Calculated properties

adsorbed MoI2 on Mo(110) with preadsorbed N at 10.7 atoms/nm², supercell area of 1.12 nm² by rev-vdW-DF2 (remark: the surface itself rearranges; the layer has a lower arrangement that the search missed) => shortest Mo(adsorbate)–Mo(surface) bond length 2.64 angstrom, smallest bond length between I of the adsorbate and Mo of the surface 2.85 angstrom, longest Mo-I bond length in the adsorbate 3.08 angstrom
surface-bound Mo(OH)Cl2 on (001)-oriented, Mo/N-terminated beta-phase Mo2N by rev-vdW-DF2 (remark: some starts fell apart, so it may be short-lived) => shortest Mo(adsorbate)–Mo(surface) bond length 2.32 angstrom, smallest bond length between Cl of the adsorbate and Mo of the surface 2.46 angstrom, smallest bond length between O of the adsorbate and Mo of the surface 2.12 angstrom, longest Mo-Cl bond length in the adsorbate 2.81 angstrom, Mo-O bond length of the adsorbed species 2.05 angstrom, O-H bond length of the adsorbed species 0.98 angstrom